{"compound": "Ni2Zn2Ge", "system": "(10-10) film, about 14 Å thick (on the ordered crystal's own axes), with Pt for the outermost Ni", "method": "DFT-PBEsol", "D(E) averaged from about 0.2 eV below to about 0.2 eV above EF [states/eV per atom]": 0.420}
{"compound": "(101)-oriented tetragonal Cr2Fe5 surface", "space_group": "I4/mmm, No. 139", "system": "8.4 Å film", "method": "DFT-PBEsol", "remark": "doubtful", "D(E) averaged from about 0.2 eV below to about 0.2 eV above EF [states/eV per atom]": 0.948, "spin polarisation near the Fermi level [%]": -5.67, "largest atomic spin magnetic moment [μB]": 2.790}
{"compound": "Sc6O5", "space_group": "C2/m", "system": "(010) surface, 14.1 Å film", "method": "mTASK", "D(E) averaged from about 0.2 eV below to about 0.2 eV above EF [states/eV per atom]": 0.462}
{"compound": "Sr2In3Bi2", "space_group": "C2/m", "system": "(110) surface, 14.2 Å film", "method": "optB88-vdW", "D(E) averaged from about 0.2 eV below to about 0.2 eV above EF [states/eV per atom]": 0.383}
{"compound": "CuClI", "space_group": "P-1", "system": "(100) surface, 12.1 Å film", "method": "DFT (LDA)", "D(E) averaged from about 0.2 eV below to about 0.2 eV above EF [states/eV per atom]": 1.018}
{"compound": "(100)-oriented orthorhombic Co3Ni surface", "space_group": "Pmmn, No. 59", "system": "4.0 Å film", "method": "mBEEF", "D(E) averaged from about 0.2 eV below to about 0.2 eV above EF [states/eV per atom]": 0.791, "spin polarisation near the Fermi level [%]": -68.20, "largest atomic spin magnetic moment [μB]": 1.922}
{"compound": "(11-20)-oriented trigonal Mg2Pd4In3 surface", "space_group": "P-3m1, No. 164", "system": "9.1 Å film", "method": "r2SCAN+SOC", "D(E) averaged from about 0.2 eV below to about 0.2 eV above EF [states/eV per atom]": 0.382}
{"compound": "tetragonal Sc5Pd4Al", "space_group": "P4/mmm, No. 123", "method": "r2SCAN+SOC", "D(E) averaged from about 0.2 eV below to about 0.2 eV above EF [states/eV per atom]": 0.580}
{"compound": "Co2PtNi2", "system": "slab cut parallel to the (110) plane, about 7 Å thick (on the ordered crystal's own axes)", "method": "DFT-PBEsol", "D(E) averaged from about 0.2 eV below to about 0.2 eV above EF [states/eV per atom]": 1.318, "spin polarisation near the Fermi level [%]": -64.29, "largest atomic spin magnetic moment [μB]": 1.887}
{"compound": "tetragonal Y2CuGa", "space_group": "P4/mmm, No. 123", "method": "r2SCAN+SOC", "D(E) averaged from about 0.2 eV below to about 0.2 eV above EF [states/eV per atom]": 0.612, "Fermi velocity averaged over the Fermi surface [10⁵ m/s]": 3.995}
{"compound": "hexagonal La2Ni2AsP", "space_group": "P-6m2, No. 187", "method": "GAM", "D(E) averaged from about 0.2 eV below to about 0.2 eV above EF [states/eV per atom]": 0.704}
{"compound": "Sc3FeC4", "space_group": "Immm", "system": "(010) surface, 4.3 Å film", "method": "DFT (r2SCAN)", "D(E) averaged from about 0.2 eV below to about 0.2 eV above EF [states/eV per atom]": 0.468, "spin polarisation near the Fermi level [%]": 21.09, "largest atomic spin magnetic moment [μB]": 1.115}
{"compound": "(110)-oriented cubic YAuAgAl surface", "space_group": "F-43m, No. 216", "system": "7.1 Å film", "method": "optB88-vdW", "D(E) averaged from about 0.2 eV below to about 0.2 eV above EF [states/eV per atom]": 0.728}
{"compound": "monoclinic TaSn3S6Se2", "space_group": "Pm, No. 6", "system": "isolated sheet, 1 layer", "method": "r2SCAN+D3(BJ)", "D(E) averaged from about 0.2 eV below to about 0.2 eV above EF [states/eV per atom]": 0.144}
{"compound": "(10-11)-oriented rhombohedral Nb7Rh6 surface", "space_group": "R-3m, No. 166", "system": "4.4 Å film", "method": "DFT (r2SCAN)", "D(E) averaged from about 0.2 eV below to about 0.2 eV above EF [states/eV per atom]": 1.325}
{"compound": "Pt2Ag5", "system": "slab cut parallel to the (100) plane, about 9 Å thick ({310} on the underlying cubic axes), with Hg for the outermost Ag", "method": "v2-sregTM", "remark": "doubtful", "D(E) averaged from about 0.2 eV below to about 0.2 eV above EF [states/eV per atom]": 0.425}
{"compound": "(010)-oriented monoclinic iron chromium sulfide surface", "space_group": "C2/m, No. 12", "system": "6.2 Å film", "method": "DFT (r2SCAN)", "D(E) averaged from about 0.2 eV below to about 0.2 eV above EF [states/eV per atom]": 0.321, "spin polarisation near the Fermi level [%]": 21.85, "largest atomic spin magnetic moment [μB]": 2.900}
{"compound": "(10-10)-oriented hexagonal ThIrAl surface", "space_group": "P-62m, No. 189", "system": "18.5 Å film", "method": "DFT (r2SCAN)", "D(E) averaged from about 0.2 eV below to about 0.2 eV above EF [states/eV per atom]": 0.644}
{"compound": "(101)-oriented tetragonal Ba5Zn4Ga surface", "space_group": "P4/mmm, No. 123", "system": "11.7 Å film", "method": "vdW-DF3-opt2", "remark": "doubtful", "D(E) averaged from about 0.2 eV below to about 0.2 eV above EF [states/eV per atom]": 0.906}
{"compound": "monoclinic Sn3Te2S2", "space_group": "C2/m, No. 12", "method": "rev-vdW-DF2", "D(E) averaged from about 0.2 eV below to about 0.2 eV above EF [states/eV per atom]": 0.478, "VRH shear modulus G [GPa]": 13.30, "E_Hill [GPa]": 34.36, "VRH Poisson's ratio": 0.292, "longitudinal acoustic velocity (polycrystalline average) [km/s]": 2.933, "transverse sound velocity vt of the polycrystalline aggregate [km/s]": 1.590}
{"compound": "BaMg2AgZn", "space_group": "I4mm", "system": "(100) surface, 9.1 Å film", "method": "HISS", "D(E) averaged from about 0.2 eV below to about 0.2 eV above EF [states/eV per atom]": 0.512}
{"compound": "monoclinic TaPt2SSe5", "space_group": "Cm, No. 8", "system": "isolated sheet, 1 layer", "method": "r2SCAN+D3(BJ)", "D(E) averaged from about 0.2 eV below to about 0.2 eV above EF [states/eV per atom]": 0.447}
{"compound": "(001)-oriented tetragonal Co2Ni surface", "space_group": "I41/amd, No. 141", "system": "20.7 Å film", "method": "DFT (r2SCAN)", "D(E) averaged from about 0.2 eV below to about 0.2 eV above EF [states/eV per atom]": 0.840, "spin polarisation near the Fermi level [%]": -65.41, "largest atomic spin magnetic moment [μB]": 2.034}
{"compound": "Rh6NiAl5", "space_group": "Cmmm", "system": "(010) surface, 6.3 Å film", "method": "HISS", "D(E) averaged from about 0.2 eV below to about 0.2 eV above EF [states/eV per atom]": 0.218, "spin polarisation near the Fermi level [%]": 15.00, "largest atomic spin magnetic moment [μB]": 1.345}
{"compound": "(101)-oriented L10 VPt surface", "system": "6.6 Å film", "method": "r2SCAN+D3(BJ)-ATM", "D(E) averaged from about 0.2 eV below to about 0.2 eV above EF [states/eV per atom]": 1.040}
{"compound": "orthorhombic RuCrO4", "space_group": "Cmmm, No. 65", "method": "optB86b-vdW", "D(E) averaged from about 0.2 eV below to about 0.2 eV above EF [states/eV per atom]": 0.655, "spin polarisation near the Fermi level [%]": -11.13, "largest atomic spin magnetic moment [μB]": 1.944}
{"compound": "(001)-oriented tetragonal Sc2TaNbGe2 surface", "space_group": "P-4m2, No. 115", "system": "14.7 Å film", "method": "HSEsol", "D(E) averaged from about 0.2 eV below to about 0.2 eV above EF [states/eV per atom]": 0.723}
{"compound": "(11-20)-oriented hexagonal TaVB4 surface", "space_group": "P6/mmm, No. 191", "system": "7.6 Å film", "method": "DFT-PBEsol", "D(E) averaged from about 0.2 eV below to about 0.2 eV above EF [states/eV per atom]": 0.317}
{"compound": "rhombohedral Sr2RhGa", "space_group": "R3m, No. 160", "method": "DFT-PBEsol", "D(E) averaged from about 0.2 eV below to about 0.2 eV above EF [states/eV per atom]": 0.747, "VRH shear modulus G [GPa]": 8.46, "E_Hill [GPa]": 23.00, "elastic stiffness constant C11 [GPa]": 62.44, "elastic stiffness constant C12 [GPa]": 41.29, "elastic stiffness constant C13 [GPa]": 11.64}
{"compound": "tetragonal BaCuSe2", "space_group": "P4/nmm, No. 129", "method": "r2SCAN+SOC", "D(E) averaged from about 0.2 eV below to about 0.2 eV above EF [states/eV per atom]": 0.336}
{"compound": "trigonal dititanium carbide", "space_group": "P-3m1, No. 164", "method": "sX-LDA", "D(E) averaged from about 0.2 eV below to about 0.2 eV above EF [states/eV per atom]": 0.611, "Fermi velocity averaged over the Fermi surface [10⁵ m/s]": 3.191}
{"compound": "(0001)-oriented rhombohedral Cu2Sn3 surface", "space_group": "R-3c, No. 167", "system": "7.9 Å film", "method": "DFT (LDA)", "remark": "doubtful", "D(E) averaged from about 0.2 eV below to about 0.2 eV above EF [states/eV per atom]": 0.631}